triclinic C10H17 (P-1, #2); HSE06+D3; volume 7.7 Å³/atom
orthorhombic SrCuPt2O6 (Cmmm, #65), temperature: 300; Boltzmann equation in r2SCAN+U (remark: without scattering by spins); mean lattice thermal conductivity in r2SCAN+U at 300 K 34.5 W/(m K); lattice thermal conductivity in its worst direction at 300 K by the Boltzmann equation in r2SCAN+U 23.10 W/(m K); ratio of the best direction's lattice thermal conductivity to the worst's at 300 K by the Boltzmann equation in r2SCAN+U 2.20
Os4Ga2Al2Ge3 (P-4c2); r2SCAN; bulk modulus 201 GPa
tetragonal La4310; r2SCAN+DMFT at 600 K, paramagnetic, with an assumed rate for phonons; resistivity at 600 K by DMFT 426 μΩ cm; Seebeck coefficient at 600 K by DMFT -17 μV/K
orthorhombic Ta8MoGa2Sn (Cccm, #66); r2SCAN, intrinsic part, bands filled at 300 K; spin Hall conductivity in r2SCAN -836 ħ/e S/cm; spin Hall conductivity in r2SCAN with the spin along its own flow 514 ħ/e S/cm
monoclinic Na2BiSbS4 (P21/m, #11); r2SCAN; density 4.42 g/cm³; energy above competing phases 27 meV/atom; cohesive energy 3.17 eV/atom
trigonal KFe(SeO3)2 (P-3m1, #164); r2SCAN+U; theoretical least direct gap 2.59 eV
orthorhombic NbPo3 (Cmcm, #63); PBEsol; logarithmic mean energy of the phonons that couple, with spin-orbit coupling 10.6 meV; product of λ and the phonons' mean square energy, with spin-orbit coupling 72 meV²
Ge3TeSe2 (C2/m); r2SCAN+rVV10; density 5.46 g/cm³; energy above competing phases 9 meV/atom; cohesive energy 3.52 eV/atom; states at Fermi level 0.03 per eV per atom
Si2Te3 (C2/c); HSE06; volume 37.5 Å³/atom
(100) orthorhombic CsNdCuTe3 surface (Cmcm, #63); r2SCAN+rVV10; surface energy 0.36 J/m2
(111) orthorhombic ScIrTe surface (Pnma, #62); r2SCAN+rVV10; surface energy 0.87 J/m2
monoclinic Ti2WO7 (C2/m, #12); r2SCAN+U; density 5.13 g/cm³; energy above competing phases 85 meV/atom
monoclinic MoB2O6 (C2, #5); HSE06, of the electrons alone, at long wavelengths; refractive index 1.555; birefringence 0.174
monoclinic CAsOF7 (P21/c, #14); BSE on r2SCAN; linear dichroism of the C K edge 17.00 Mb; depth of the C K edge's first peak under the conduction band by the Bethe-Salpeter equation 7.4 eV
orthorhombic palladium dioxide (Pnma, #62); HSE06; theoretical band gap 1.89 eV